formula & space group & case & theory & remark & smallest-magnitude principal value of the ¹⁷O hyperfine tensor [MHz] & intermediate-magnitude principal value of the ¹⁷O hyperfine tensor [MHz] & principal component of A(¹⁷O) with the largest absolute value [MHz] & core spin-polarisation contribution to A$_{iso}$(¹⁷O) [MHz] \\
\hline
theta-Al2O3 & C2/m & vacancy of Al, charge +2, spin 3/2, on the Al site with 4 O at a mean 1.77 Å, about C1 symmetry, nucleus: O with 1 O at 1.32 Å and 2 Al at 1.92 to 2.10 Å, 5.35 Å from the atom with the most spin & HSE06 hybrid DFT & a lower, rearranged state exists; the state is in doubt; the ground state is unsure & 7.52 & 8.90 & -48.8 & 15.2 \\
α-quartz SiO$_{2}$ & - & oxygen vacancy, charge -1, spin 1/2, about C1 symmetry, nucleus: O with 2 Si at 1.61 Å, 3.88 Å from the atom with the most spin & HSE06 hybrid DFT & a lower, rearranged state exists & -4.55 & -4.60 & -5.96 & 0.15 \\
InGaZnO4 & P2/m & Cr on Ga's site, Ga and Zn ordered in rows, charge +2, spin 1/2, about Cs symmetry, nucleus: O with 1 Cr at 1.80 Å and 3 In at 2.26 to 2.40 Å, 1.8 Å from the atom with the most spin & HSE06 hybrid DFT & - & 8.01 & 9.13 & -16.8 & 1.80 \\
baddeleyite-type HfO$_{2}$ & - & hafnium vacancy, charge +1, spin 1/2, about C1 symmetry, nucleus: O with 3 Hf at 2.10 to 2.22 Å and 1 O at 2.19 Å, with the most spin & HSE06 hybrid DFT & a lower, rearranged state exists; the state is in doubt & 66.5 & 66.8 & -250 & 90.8 \\
HfZrO4 & Pc & N on O's site, polar orthorhombic phase, Hf and Zr in alternate (001) planes, charge +2, spin 1/2, on the O site with 2 Hf and 1 Zr at a mean 2.11 Å, about C1 symmetry, nucleus: O with 2 Hf at 2.12 to 2.28 Å and 2 Zr at 2.16 to 2.20 Å, 2.52 Å from the atom with the most spin & HSE06 hybrid DFT & - & -2.84 & -2.93 & -10.3 & 1.68 \\
baddeleyite (ZrO$_{2}$) & - & arsenic dopant on an oxygen site, charge 0, spin 1/2, on the O site with 3 Zr at a mean 2.09 Å, about C1 symmetry, nucleus: O with 4 Zr at 2.18 to 2.27 Å, 2.81 Å from the atom with the most spin & HSE06 hybrid DFT & this charge is never the stable one & -30.8 & -30.8 & -60.5 & 7.92 \\
Si2N2O & Cmc21 & B on Si's site next to a vacancy of N, charge -1, spin 1/2, about C1 symmetry, nucleus: O with 1 B at 1.42 Å and 1 Si at 1.62 Å, 1.42 Å from the atom with the most spin & HSE06 hybrid DFT & this charge is never the stable one & -51.1 & -51.5 & -63.8 & 2.02 \\
rutile TiO2 & P42/mnm & vacancy of Ti, charge 0, spin 1, about C1 symmetry, nucleus: O with 1 O at 1.21 Å and 2 Ti at 2.41 to 2.61 Å, 1.21 Å from the atom with the most spin & HSE06 hybrid DFT & the state is in doubt & 41.9 & -68.7 & -81.6 & 62.7 \\
C & Fd-3m & O on C's site next to a vacancy of C, charge 0, spin 1, about C3v symmetry, nucleus: O with 3 C at 1.53 Å, part of the defect, 2.73 Å from the atom with the most spin & HSE06 hybrid DFT & - & 15.8 & 16.9 & 16.9 & 0.70 \\
β-Ga2O3 & C2/m & Mg on Ga's site, charge +1, spin 1, on the Ga site with 6 O at a mean 2.00 Å, about C1 symmetry, nucleus: O with 2 Ga at 1.90 Å and 1 Mg at 2.07 Å, 3.0 Å from the atom with the most spin & HSE06 hybrid DFT & - & 7.67 & 9.26 & -126 & 38.9 \\